HSE06 run on pyrite-type MgTe₂ in Pa3̄, no. 205 finished: magnetic moment = 0.00 μ_B/atom
r2SCAN+rVV10 run on Tl2HfO3 in P21/m finished: magnetic moment = 0.00 μ_B/atom